[r²SCAN ΔSCF on r²SCAN+rVV10 geometries] SiO2 (amorphous, 4.1 surface OH per nm²), surface O atom (bonded to H and Si, and to Nb of the adsorbate; donating an H bond to O; 0.1 Å below the adsorbate-free surface's top heavy atom) beside intact adsorbed NbCl5, coverage = 0.69/nm2 (remark: its lab check passed, but had no case like this; one small patch, and a learned potential made the glass; the surface is metastable, as it has a lower form): O 1s BE (vs. E_vac of the adsorbate-free surface, one-point calibration to experiment) = 538.57 eV, O 1s chemical shift referenced to the substrate's own O 1s line = 0.37 eV, O 1s initial-state shift vs. the substrate line = 0.53 eV, final-state term of ΔE_B(O 1s) relative to the substrate peak = -0.16 eV